r2SCAN on HSE06 geometries predicts that Sn on P's site in zinc-blende GaP (F-43m) (charge +1, spin 1, about C3v symmetry, nucleus: P with 4 Ga at 2.35 to 2.36 Å, 7.72 Å from the atom with the most spin, mean of 6 alike) (remark: the ground state is unsure; the isotropic part lacks core polarization) has an A_iso(³¹P) of 9.64 MHz and a ³¹P anisotropic hyperfine coupling constant b (A∥ = a + 2b) of 4.86 MHz.
RPBE//r2SCAN+rVV10 predicts that the reaction 1/2 Cl2(g) → Cl(surface) on Cl/Au(100) with 8.9 Cl atoms nm⁻² adsorbed on the originally clean surface (A = 1.34 nm² per surface cell) (remark: r2SCAN+rVV10 missed its lab check; a rebuilt layer, which a real surface needn't reach) has an avg. reaction energy, zero to current coverage of -0.51 eV and a mean reaction energy between 5.9 nm⁻² and this coverage of -0.01 eV.
r2SCAN+rVV10 gives the reaction O-H* + ZnEt2 → O-ZnEt* + C2H6 (first ligand exchange) on Si0.5Ge0.5(100), with OH on each dimer's Si and H on its Ge, on alternate sides of the row (1.22 nm² cell) (remark: one random arrangement of the alloy) a d(H–C) at the TS (bond formed) of 1.42 angstrom, a d(Zn–O) at the TS (bond formed) of 2.18 angstrom, a transition-state interatomic distance of the O–H bond broken in the reaction of 1.23 angstrom, a transition-state interatomic distance of the Zn–C bond broken in the reaction of 2.09 angstrom and a lower bound on ν‡ (imaginary mode, absolute value) of 1238 1/cm.
PBEsol on r2SCAN+rVV10 geometries predicts that an MFM capacitor at 0 V (ferroelectric: tetragonal P4mm BaTiO₃ (001), both electrodes: Cr (001)) (16 cation planes thick, ending in TiO2 below and BaO above, bcc Cr strained to fit the film, abrupt single-domain model, polarized away from the top interface, reached by spontaneous reversal from the opposite polarity) (remark: not checked against measurements; carriers spilled into the film in r2SCAN+rVV10, so barriers and fields reflect a pinned band edge, not the interface) has an out-of-plane internal field E_int in the film (positive if parallel to the polarization) of 1.7 MV/cm.
LAK on r2SCAN geometries gives the 12 Zn atoms in Ga-Zn-O in the amorphous phase (Ga:Zn at. ratio 5:1) (quenched, defect-free, sample ID 4) (remark: such values missed their lab check; a learned potential made the glass) an average magnitude of the ⁶⁷Zn quadrupole coupling constant C_Q over all Zn atoms of 24.0 MHz, a ⟨abs(C_Q)⟩ of ⁶⁷Zn over the 8 sites with 4 Zn–O bonds each of 25.0 MHz and a ⟨abs(C_Q)⟩ of ⁶⁷Zn over the 3 sites with 5 Zn–O bonds each of 12.6 MHz.
harmonic transition-state theory on r2SCAN+rVV10//rev-vdW-DF2 gives the conversion of adsorbed AlH₂ and adsorbed NiCl₂ into adsorbed AlH₂Cl and adsorbed NiCl on Al-terminated Ni₂Al₃(10-11) (remark: the same calculation in rev-vdW-DF2 missed its lab check on barriers) a log10 k_fwd (s⁻¹ per site, unit coverages) at 200 °C of 3.9, a log10 k_fwd (s⁻¹ per site, unit coverages) at 300 °C of 5.5, a log10 k_fwd (s⁻¹ per site, unit coverages) at 400 °C of 6.6 and a common logarithm of the rate constant of the back reaction in s⁻¹ per site, at 300 °C and unit coverages of 5.6.
RPBE on rescaled r2SCAN geometries predicts that a substrate-free layer, 0.61 nm thick, parallel to the (110) plane of cubic Mo₃Al (Pm-3n) (7 atomic layers thick, Mo surface and Al subsurface layers on each side, 0.87 Å apart before relaxation) (remark: not checked against measurements) has a formation energy per atom relative to the bulk compound at 0 K (chemical potential of excess atoms taken from aluminum metal) of 0.741 eV atom⁻¹ and a 0 K surface excess energy per nominal area with a metallic Al reservoir for off-stoichiometric atoms of 2.36 J m⁻².
HSE06 gives tantalum incorporated on the hafnium sublattice adjacent to magnesium incorporated on the hafnium sublattice (Ta(Hf)–Mg(Hf)) in monoclinic HfO₂ (charge 0, spin 1/2, about C1 symmetry, nucleus: Ta with 7 O at 1.88 to 2.27 Å, part of the defect, 3.72 Å from the atom with the most spin) (remark: this charge is never the stable one) a spin density integrated over the atom's Voronoi cell of -0.001 electrons, a net s-electron spin within the atom's projector augmented-wave sphere of -0.001 electrons and a d-orbital spin population in the atom's PAW sphere of -0.001 electrons.
HSE06 (relaxed in HSE06) predicts that F_O in amorphous Ga-Zn oxide (Ga:Zn = 1:1) (at an O site with original bond lengths of 1.84 and 1.89 Å (Ga–O) and 1.91 Å (Zn–O), E_F at the CBM, relative to ½F₂ and ½O₂) (remark: a learned potential made the glass; not checked against measurements; one site in one model; includes a lasting rearrangement of the glass) has a charged-state formation energy (q = +1) of -0.06 eV.
LAK on r2SCAN geometries predicts that MgZnO2 (Pmc21) with Sb on 3.12% of the Zn sites (6.6×10²⁰ cm⁻³) (ordered alloy, periodic array of neutral dopants, at the undoped r2SCAN lattice, site symmetry m, no spin-orbit coupling) (remark: not checked against measurements; another form is close in energy, and other methods may prefer it) has a shift of the lowest split CBM level upon doping of -1.688 eV, a spectral weight (split conduction band edge, lowest level) of 17 %, a shift of the second-lowest split CBM level upon doping of 0.227 eV and a CB-edge spectral weight in the 2nd-lowest split level of 82 %.
HSE06 predicts that aluminum incorporated on the lanthanum sublattice (Al(La)) in bixbyite La₂O₃ (Wyckoff position 24d, coordinated by 6 O at an average distance of 2.45 Å) (remark: a charge may not be stable; a further charge may be stable) has a lowest stable charge state of -2 e.
HSE06 ΔSCF gives an O atom (bonded to 1 N at 1.49 Å, 1 Ga at 1.91 Å and 1 Zn at 2.19 Å; bonded to the added N; 6.0 Å into the amorphous InGa3Zn2O8 from the other interface) at an O vacancy with added N (charge +1; 6.7 Å into the amorphous InGa3Zn2O8 from the interface) in a stack of a-HfO₂ on a-InGa₃Zn₂O₈ (remark: atoms' shifts narrowly missed their lab check; one small model of the interface; includes a wider rearrangement of the stack) a ΔBE(O 1s) vs. the interior mean of defect-free amorphous InGa₃Zn₂O₈ of 2.08 eV.
r2SCAN+rVV10 with HSE06 band edges predicts that vanadium incorporated on the aluminum sublattice in cubic AlSb (F-43m) (optimal growth conditions for doping, V at -0.36 eV and Al at -0.36 eV on a chemical-potential scale where the pure elements are 0) (remark: a lower state may be missing; not checked against measurements) has a defect formation energy of the +2 charge state for E_F at the valence band edge of 2.17 eV.
HSE06 gives iron incorporated on the zirconium sublattice (Fe(Zr)) in baddeleyite (ZrO₂) (charge -2, spin 2, about C1 symmetry, nucleus: Zr with 7 O at 1.96 to 2.34 Å, 3.87 Å from the atom with the most spin) (remark: hardly checked against measurements for such a metal; the isotropic part lacks core polarization) a ⁹¹Zr anisotropic hyperfine coupling constant b (A∥ = a + 2b) of -0.22 MHz.
HSE06 gives Sb on Se's site in Ge4SeS3 (P-1) (an ordered alloy) (remark: a charge may not be stable; not checked against measurements) an ε(3+/+) − E_v of 0.05 eV and an E_c − ε(3+/+) of 1.59 eV.
HSE06 gives Ni on Al's site in α-Al2O3 (R-3c) (charge -1, spin 1, about C3 symmetry, nucleus: Ni with 6 O at 1.98 to 2.07 Å, part of the defect and with the most spin) (remark: not checked against measurements) a ⁶¹Ni quadrupole coupling constant of -0.53 MHz.
optB88-vdW//rev-vdW-DF2 gives the surface step Ru(dmbd)(CO)₃* → Ru(CO)₃* + dmbd* on Ru(10-15) (dmbd: 2,3-dimethylbutadiene) (remark: the same calculation in rev-vdW-DF2 missed its lab check; it probably has a faster way to split; DFT didn't follow the whole path) an energy barrier for the surface reaction from the adsorbed initial state of 0.58 eV and an E_a,app (from the gas-phase reactant) of -4.09 eV.
binary-encounter-Bethe (BEB) theory on G0W0 levels//ωB97X-D3(BJ) gives gaseous Ta(SiH3)F4 (name: tetrafluoro(silyl)tantalum) (remark: not checked against measurements) a total ionisation cross section σ_ion for 12 eV electrons of 0.171 Å², a total ionisation cross section σ_ion for 15 eV electrons of 0.903 Å², a total ionisation cross section σ_ion for 20 eV electrons of 3.38 Å², a total ionisation cross section σ_ion for 30 eV electrons of 7.60 Å², a total ionisation cross section σ_ion for 50 eV electrons of 11.3 Å² and a total ionisation cross section σ_ion for 70 eV electrons of 12.5 Å².
ωB97M-V//ωB97X-D3(BJ) gives the product complex of the gas-phase abstraction Si(CH3)3(N(CH3)2) + F → Si(CH2)(CH3)2(N(CH3)2) + HF (in the doublet electronic state) (remark: not checked against measurements) a ΔH(298 K) relative to separated reactants of -187.7 kJ mol⁻¹.
r2SCAN+rVV10//rev-vdW-DF2 predicts that CH3C(CH)NCCHN adsorbed on Co/Si-terminated CoSi2(110) (remark: the same calculation in rev-vdW-DF2 missed its lab check) has a formation energy w.r.t. CH₄(g) + NH₃(g) + H₂(g) of 6.30 eV.
r²SCAN gives Be on C's site in 4H-SiC (P63mc) (4H polytype, charge -1, C1 but nearly C3v symmetry, atom: the defect's Be, with 4 Si as neighbours) a largest eigenvalue of the on-site force-constant matrix (all other atoms held fixed) of 22.1 eV/Å², a second-largest eigenvalue of the single-atom Hessian (all other atoms frozen) of 19.8 eV/Å² and a minimum principal value of the onsite force-constant tensor Φ_ii (all other atoms clamped) of 14.6 eV/Å².
PBEsol on HSE06 geometries gives O on N's site next to Sc on Al's site in wurtzite AlN (P63mc) (charge 0, spin 1/2, about C1 symmetry, nucleus: Sc with 3 N at 2.02 to 2.13 Å and 1 O at 2.14 Å, part of the defect and with the most spin) (remark: transition-metal guests' couplings missed their lab check; the orbital term is left out, and may be large) a Fermi contact hyperfine coupling of ⁴⁵Sc of 91.4 MHz and a b(⁴⁵Sc) (where A_∥ = a + 2b) of 31.6 MHz.
transition-state theory on RPBE//r2SCAN+rVV10 gives the reaction GeH4(g) + H* → GeH3* + H2(g) (exchange with a surface group; the molecule's Ge atom gives one of its own H atoms to the leaving group, and takes the surface's) at a surface Si atom on H-covered Si(001)-2×1, with one P atom just under the site (2.36 nm² cell) (remark: not checked against measurements) a log10 of the gas-surface reaction rate in s⁻¹ per free site at a reactant gas pressure of 1 Torr and 400 °C of -11.3, a log10 of the gas-surface reaction rate in s⁻¹ per free site at a reactant gas pressure of 1 Torr and 600 °C of -7.5, a log10 of the gas-surface reaction rate in s⁻¹ per free site at a reactant gas pressure of 1 Torr and 800 °C of -5.0 and a log10 of the gas-surface reaction rate in s⁻¹ per free site at a reactant gas pressure of 1 Torr and 1000 °C of -3.3.
TASK on r2SCAN geometries predicts that GaSb:Te (F-43m, N_Te = 2.7×10²⁰ cm⁻³, 1.56% of Sb sites) (regular array of uncharged dopant atoms, r2SCAN+rVV10-optimized cell of the undoped host, spin-orbit effects omitted) (remark: the same calculation in HSE06 missed its lab check; the sampled k-points may miss some valleys) has an ε_F − ε_v of 1.322 eV, an increase in the optical gap ΔE_g,opt of 0.450 eV, a m*_e,opt of 0.164 m_0 and a ħω_p of 1.52 eV.
r2SCAN+rVV10 gives a surface Ta atom (bonded to H and 10 Ta; level with the adsorbate-free surface's top heavy atom; one of 2 alike) beside reacted HF (split into F (on Ta) and H (on Ta)) on bare Ta(110) (coverage 0.81 per nm²) (remark: other products may be lower) a bonded Ta–H distance of 2.01 angstrom, a min. Ta-Ta bond distance of 2.77 angstrom and a max. Ta-Ta bond distance of 3.30 angstrom.
optB88-vdW//rev-vdW-DF2 predicts that CH₃CH(CH₃)OH on Mo(110) with 10.7 preadsorbed CO per nm² (lateral cell area: 1.12 nm²) (remark: the same calculation in rev-vdW-DF2 missed its lab check on clean surfaces; it binds differently on the clean surface) has a change in E_ads with respect to the pristine surface (positive = less strongly bound) of 0.72 eV.
PBEsol gives a single Ag atom adsorbed at a close-packed step of V(110) an adsorption energy difference between the foot of the step and the terrace (step minus terrace, negative if the step is favored) of -0.313 eV.
r²SCAN predicts that palladium on a lattice site (Pd(C)) in cubic diamond (C) (spin state with total moment 0 μB for defect charge +2 and 1 μB for defect charge +1) (remark: this method missed its lab check) has an ε(2+/+) − E_v of 0.64 eV and an E_c − ε(2+/+) of 3.72 eV.
r²SCAN predicts that vacancy-mediated tantalum diffusion in hexagonal MoP (P-6m2) (occupying the Mo lattice site, associated with a missing Mo atom) (remark: not checked against measurements; a structure wasn't relaxed in its final electronic state) has a solute–vacancy binding enthalpy at 0 K (positive when the pair is bound) of 0.10 eV.
transition-state theory on rev-vdW-DF2//r2SCAN+rVV10 predicts that the reaction B-O-H* + GaMe3 → B-O-GaMe2* + CH4 (next cycle's ligand exchange; following O-H* + BCl3 → O-BCl2* + HCl and then O-BCl2* + H2O → O-BCl(OH)* + HCl and then O-BCl(OH)* + H2O → O-B(OH)2* + HCl; the grafted B is bonded to one O of the surface) on α-cristobalite SiO₂(101) with a single-silanol density of 4.9 nm⁻² (lateral cell size 1.63 nm²) (remark: r2SCAN+rVV10 missed its lab check on barriers) has a common logarithm of the rate coefficient in s⁻¹ for reaction from the adsorbed state at T = 300 °C of 5.9 and a common logarithm of the rate coefficient in s⁻¹ for reaction from the adsorbed state at T = 400 °C of 6.9.
PBEsol ΔSCF on r2SCAN geometries predicts that zirconium incorporated on the scandium sublattice adjacent to aluminum incorporated on the scandium sublattice (Zr(Sc)–Al(Sc)) in bixbyite Sc₂O₃ (charge -1, on the Sc site with 6 O at 2.12 Å and the Sc site with 6 O at 2.08 to 2.16 Å, atom: Zr with 6 O at 2.06 to 2.35 Å, part of the defect) (remark: such values missed their lab check, which had only other elements) has a Zr 3d core-level binding energy shift relative to substitutional Zr on the Sc site in charge state +1 of -1.70 eV.
r²SCAN predicts that an In atom (bonded to 5 O; to 6 O without the defect; 2.25 Å from the defect) at an O vacancy (charge +2; the missing O was bonded to 2 In and 1 Ga; nearest metals Ga at 2.1 Å, In at 2.2 Å, In at 2.3 Å, In at 3.2 Å and Zn at 3.3 Å) in amorphous phase of In-Ga-Zn-O with 3:1:1 cation stoichiometry (remark: not checked against measurements; a learned potential made the glass; includes a lasting rearrangement of the glass; without the cell's charged background, about 0.2 eV higher per unit of positive charge; with the core hole its sign may differ) has an initial-state ΔBE(In 1s) vs. the In mean in the defect-free film of -0.03 eV and an initial-state indium 1s core-electron binding energy minus that of the same atom without the defect of 0.30 eV.